Computed values

At the r2SCAN level, Co₃Si [Pm3̄m] shows an average cobalt spin moment with its induced spin polarisation included of 1.5 μB.

At the r2SCAN+rVV10 level, ClH₂O₂Tm [Pnma] (at 300 K) shows a percent of heat-carrying phonon scattering due to four-phonon processes of 7 and an off-diagonal contribution to lattice thermal conductivity in percent of 4.

At the r2SCAN + spin-orbit coupling level, Mn₅RuV₆ [Immm] shows a m_L(Ru) with spins along the c direction of 0.034 μB and a Ru orbital moment for magnetization along the a axis of 0.034 μB.

According to r2SCAN+rVV10, BiITe/WS₂ bilayer has a potential step due to the interface dipole of -0.037 eV.

At the r2SCAN+rVV10 level, the 197Au Mössbauer parameters of AuBa₂P₃ [Fmmm] shows an Au quadrupole splitting of -4.70 mm/s, an EFG V_zz (Au) of -40.3 ×10²¹ V/m² and a quadrupole asymmetry parameter for gold of 0.80.

According to r2SCAN, the 197Au Mössbauer parameters of Au₂BaCaGe₂ [P3̄m1] has an Au quadrupole splitting of 2.95 mm/s, an EFG V_zz (Au) of 27.8 ×10²¹ V/m² and a quadrupole asymmetry parameter for gold of 0.00.

At the r2SCAN with HSE06 band edges level, an epitaxial SrTiO₃ gate dielectric on Ge(001), with 0 added O atoms (remark: this method failed its lab check) shows an E_c(SrTiO₃) − E_v(Ge) of 1.16 eV.

At the r2SCAN level, the 99Ru Mössbauer parameters of As₂FeLa₂O₂Ru [P4̄m2] shows a Ru quadrupole coupling constant of 0.18 mm/s and an EFG V_zz (Ru) of 2.29 ×10²¹ V/m².

According to r2SCAN, sodalite-type Mg₄N₁₂P₆S (at 600 K) has a frequency at 50% cumulative lattice thermal conductivity of 76 1/cm and a frequency at 90% cumulative lattice thermal conductivity of 199 1/cm.

According to r2SCAN, neutral Va_Ti in O₈SnTi₃ [Immm] (site 2a at 0 0 0, Ti-rich) has a formation enthalpy of 13.96 eV.

At the HSE06 level, Am6ZrO12 [R-3] shows a calculated band gap of 0.22 eV.

According to r2SCAN, AgCuHgS₄Si [I4̄] has an EFG V_zz (Ag) of 0.00 ×10²¹ V/m² and an EFG V_zz (Hg) of 19.8 ×10²¹ V/m².

At the r2SCAN with HSE06 band edges level, Nb on Mo's site in MoO3 [Pna21] shows a number of singly occupied orbitals in the +3 charge state of 2.

According to r2SCAN + spin-orbit coupling, Cu₂NiPd [P4/mmm] has a m_L(Ni) with spins along the c direction of 0.067 μB.

At the r2SCAN with HSE06 band edges level, Cl_O in CN₂OSr₂ [R3̄m] (in the growth that favours it most) (remark: further charges may be stable) shows a formation energy (E_F = E_g/2) of -0.13 eV.

According to HSE06, Co_Cu in CdCu₂GeS₂Se₂ [C2] has a donor level (1+/0) above E_v of 0.99 eV and a donor level (1+/0) below E_c of 0.21 eV.

At the r2SCAN+U level, CoAu2InO6 [C2/c] shows an EFG V_zz (Au) of 9.74 ×10²¹ V/m² and a quadrupole asymmetry parameter for gold of 0.52.

According to r2SCAN, Zr8Ni3Ag [P4/mmm] has a number of electrons outside the atoms per formula unit of 0.35.

At the r2SCAN level, AsSn₂Sr₅ [I4/mcm] shows a mean atomic volume of 35.5 A^3/atom.

According to r2SCAN, the 197Au Mössbauer spectrum of Ca2YAgAu2In3 [Amm2] has an Au quadrupole splitting of 3.49 mm/s, an EFG V_zz (Au) of 32.8 ×10²¹ V/m² and a quadrupole asymmetry parameter for gold of 0.15.

According to r2SCAN, WRuRhPt [Pmmm] has an EFG V_zz (W) of 1.24 ×10²¹ V/m², a quadrupole asymmetry parameter for tungsten of 0.41, an EFG V_zz (Ru) of -1.25 ×10²¹ V/m², a quadrupole asymmetry parameter for ruthenium of 0.94, a modulus of the ruthenium nuclear quadrupole coupling e²Qq/h of 13.9 MHz and a position of the highest-frequency peak in the ruthenium NQR spectrum of 3.70 MHz.

According to r2SCAN+rVV10, I4/m Hf₅Te₄(110)/I4̄2d SiO₂(100) has an interface dipole potential step ΔV of -1.64 eV.

At the r2SCAN + spin-orbit coupling level, Au₄MnSn [P4/mmm] shows a m_L(Mn) with spins along the c direction of 0.015 μB and a Mn orbital moment for magnetization along [110] of 0.004 μB.

According to r2SCAN+rVV10 shifted to the HSE06 gap, Cs8Au3Br4 [C2/m] has a calculated energy difference ΔE (absorption onset minus band gap) of 0.16 eV and an ideal solar cell efficiency η (thickness L = 0.5 μm, direct absorption) of 7.7 %.

According to r2SCAN+rVV10, the 197Au Mössbauer parameters of AgAu₂Cl₉K₃ [P3̄m1] has an Au quadrupole splitting of 0.09 mm/s, an EFG V_zz (Au) of 0.87 ×10²¹ V/m² and a quadrupole asymmetry parameter for gold of 0.00.

According to r2SCAN, the 197Au Mössbauer spectrum of Ca5AuSi2 [I4/mcm] has an Au quadrupole splitting of -0.77 mm/s, an EFG V_zz (Au) of -7.28 ×10²¹ V/m² and a quadrupole asymmetry parameter for gold of 0.00.

According to r2SCAN + spin-orbit coupling, NaGe2VO6 [C2/c] has a magnetocrystalline anisotropy K of 0.0002 MJ/m³ and a magnetic anisotropy ΔE of 0.0001 meV per magnetic atom.

At the r2SCAN+rVV10 with HSE06 band edges level, an I4/mcm Hf₂Si(101)/Pnma BiF₃(010) Schottky contact (remark: this method failed a lab check: a barrier's change between two metals on one substrate) shows a Schottky barrier height for electrons of 1.72 eV.

At the HSE06 + spin-orbit coupling level, conduction-band electrons in LaLuO₃ [R3̄c] shows a peak τ-scaled power factor σS²/τ at 300 K of 7.8 ×10¹⁰ W/(m K² s), a peak τ-scaled power factor σS²/τ at 600 K of 23 ×10¹⁰ W/(m K² s) and a peak τ-scaled power factor σS²/τ at 900 K of 39 ×10¹⁰ W/(m K² s).

At the r2SCAN level, AuPd₄W [Pmmm] shows a quadrupole asymmetry parameter for tungsten of 0.83, an EFG V_zz (Au) of 2.91 ×10²¹ V/m², a quadrupole asymmetry parameter for gold of 0.15, a modulus of the gold nuclear quadrupole coupling e²Qq/h of 38.5 MHz and a position of the highest-frequency peak in the gold NQR spectrum of 19.3 MHz.

At the r2SCAN + spin-orbit coupling level, hole transport in K₄Na₂O₆Te [P2₁/c] (remark: The holes are so heavy that they may hop rather than move in bands, which the calculation assumes) shows a peak τ-scaled power factor σS²/τ at 300 K of 6.1 ×10¹⁰ W/(m K² s), a peak τ-scaled power factor σS²/τ at 600 K of 5.4 ×10¹⁰ W/(m K² s) and a peak τ-scaled power factor σS²/τ at 900 K of 4.5 ×10¹⁰ W/(m K² s).

According to r2SCAN, FO₃PSr [P2₁/c] (at 600 K) has a frequency at 50% cumulative lattice thermal conductivity for 100 nm grains of 65 1/cm and a frequency at 90% cumulative lattice thermal conductivity for 100 nm grains of 562 1/cm.